DFT results

With r2SCAN, we obtain for a Hg substitutional on Cd (site 4 of 4) in ordered Mg₀.₂Cd₀.₈S₀.₆Se₀.₄ (Cm, monoclinic) (site fraction 1/16) a substitutional energy of 1.2 eV.

Calculations on an Al substitutional on Ge (4-fold site) in Ge₂LaLi (Pnma, orthorhombic) (site fraction 1/16) with r2SCAN yield a substitutional energy of 0.7 eV.

Calculations on an In substitutional on Ga (site 2 of 3) in AlAu₃Ca₂Ga₄ (C222, orthorhombic) (site fraction 1/12) with r2SCAN+SOC (remark: doubtful: it includes the strain energy of another functional's geometry) yield a substitutional energy of 0.2 eV.

Calculations on a Sr substitutional on K (12-fold site) in K₈Na₃Tl₁₃ (R3̄m, rhombohedral) (site fraction 1/8) with r2SCAN+SOC yield a substitutional energy of -0.4 eV.

With optB88-vdW, we obtain for a Cd substitutional on Zn (site 2 of 3) in BaZn₅ (Cmcm, orthorhombic) (site fraction 1/20) (remark: doubtful: it includes the strain energy of another functional's geometry) a substitutional energy of 0.2 eV.

With rMS-RPBEl, we obtain for C substituting for B in hR24-WB3 (R-3m) (1 in 24) (remark: doubtful: it includes the strain energy of another functional's geometry) a substitutional energy of 1.5 eV.

Calculations on a Ga substitutional on Si in Mg₂SiTe₄ (I4̄2m, tetragonal) (site fraction 1/8) with r2SCAN yield a substitutional energy of 0.2 eV.

With BLYP, we obtain for Cd substituting for Tl (site 1 of 2) in KNaTl2Br4 (P2/m) (1 in 8) (remark: doubtful: it includes the strain energy of another functional's geometry) a substitutional energy of 1.5 eV.

With SevenNet-0 (machine-learned potential), we obtain for a Se substitutional on Si in chalcopyrite cadmium silicon arsenide (site fraction 1/10) a substitutional energy of 0.9 eV.

Calculations on a Hf substitutional on Ti in Al₉NbTi₂ (I4/mmm, tetragonal) (site fraction 1/8) with r2SCAN+SOC (remark: doubtful: it includes the strain energy of another functional's geometry) yield a substitutional energy of 0.1 eV.

With MACE-MPA-0 (machine-learned potential), we obtain for Fe substituting for Ti in Ti2Rh (I4/mmm) (1 in 18) a substitutional energy of 0.9 eV.

With HSE06, we obtain for a Te substitutional on Se in PdSeY₂ (R3̄m, rhombohedral) (site fraction 1/7) (remark: doubtful: it includes the strain energy of another functional's geometry) a substitutional energy of 0.8 eV.

With PBEsol, we obtain for a Ga substitutional on Al (site 1 of 3) in Al₄Ca₂IrPt₃ (C222, orthorhombic) (site fraction 1/12) a substitutional energy of 0.3 eV.

Calculations on a vanadium substitutional on Sn in GeS₂Se₄Sn₂ (C2/m, monoclinic) (site fraction 1/6) with rVV10 yield a substitutional energy of -0.9 eV.

With PBEsol, we obtain for a W substitutional on Sn in rock-salt tin selenide (site fraction 1/16) (remark: doubtful) a substitutional energy of 3.2 eV.

Calculations on a Mo substitutional on Sb in SbSc₂Se (Pnma, orthorhombic) (site fraction 1/8) with HSE06 yield a substitutional energy of 4.8 eV.